First-principles data

When ordered Sn₀.₂Ge₀.₈Te (Cm) (-1.2% uniaxial deformation along [100]) is calculated with DFT (LDA), the E_strained − E_unstrained is 0.603 meV per atom and the longitudinal stress in uniaxial tension (+) or compression (−) is -0.562 GPa.
When ordered In₀.₅Al₀.₅N (P3m1) (biaxially strained by -0.5% in the (0001) plane) is calculated with revPBE, the E_strained − E_unstrained is 0.610 meV per atom and the mean in-plane stress (negative in compression) is -1.443 GPa.
When Ge1 N8 Si4 Zr1 (Pm) (biaxially strained by -2.4% in the (001) plane) is calculated with DFT-PBE, the E_strained − E_unstrained is 15.03 meV per atom and the mean in-plane stress (negative in compression) is -8.469 GPa.
We ran SevenNet-0+D3(BJ) (machine-learned potential) on ordered AlP₀.₅As₀.₅ (R3m) (biaxially strained by +0.75% in the (112̄0) plane) and found that its E_strained − E_unstrained is 1.112 meV per atom and its mean in-plane stress (negative in compression) is 1.114 GPa.
When ordered Hf₀.₇₅Zr₀.₂₅O₂ (Amm2) (-2.4% uniaxial deformation along [010]) is calculated with DFT (LDA) (remark: doubtful: it includes the strain energy of another functional's geometry), the E_strained − E_unstrained is 3.241 meV per atom.
When NaLiNb2O6 (R3) (+2% biaxial strain in the (0001) plane, other dimensions held) is calculated with CHGNet 0.3.0 (machine-learned potential), the E_strained − E_unstrained is 3.882 meV per atom and the mean in-plane stress (negative in compression) is 2.487 GPa.
When ScTaP2 (P-3m1) (+2% biaxial strain in the (0001) plane) is calculated with PET-MAD-S 1.6 (machine-learned potential), the E_strained − E_unstrained is 9.520 meV per atom and the mean in-plane stress (negative in compression) is 4.434 GPa.
When Cl1 I2 Na3 (P3̄m1) (biaxially strained by +3% in the (0001) plane) is calculated with DFT-PBE, the E_strained − E_unstrained is 4.311 meV per atom and the mean in-plane stress (negative in compression) is 0.837 GPa.
We ran PET-MAD-S 1.6 (machine-learned potential) on Al6MoO12 (R-3) (+1.12% shear strain between [11-20] and [1-100]) and found that its E_strained − E_unstrained is 0.454 meV per atom and its shearing stress (τ) is 1.442 GPa.
When I1 La1 S4 Sc2 (P4/mmm) (-1% uniaxial deformation along [100]) is calculated with DFT (LDA), the E_strained − E_unstrained is 0.441 meV per atom and the longitudinal stress in uniaxial tension (+) or compression (−) is -0.475 GPa.
When MoSeTe (P63mc) (+0.8% biaxial strain in the (0001) plane) is calculated with PBE+D3(BJ), the E_strained − E_unstrained is 1.416 meV per atom and the mean in-plane stress (negative in compression) is 1.453 GPa.
When C2 Hf1 Si1 (P6₃mc) (+1.6% biaxial (0001) strain at constant perpendicular cell length) is calculated with SevenNet-0 (machine-learned potential), the E_strained − E_unstrained is 8.975 meV per atom and the mean in-plane stress (negative in compression) is 6.763 GPa.